DFT results

Task: estimate the r2SCAN on r2SCAN+rVV10 geometries result for a surface Mo atom (bonded to 10 Mo, and to C and Ru of the adsorbate; 0.1 Å above the adsorbate-free surface's top heavy atom) beside intact adsorbed (benzene)(1,3-cyclohexadiene)ruthenium on adsorbate-free Mo(110) (adsorption density 0.89 nm⁻²) (remark: partly dissociated, with a bond stretched by over 18%).
Answer: Bader effective charge of molybdenum in the ground state 0.25 e and QTAIM charge of Mo in the presence of the core hole, including the hole's charge -0.22 e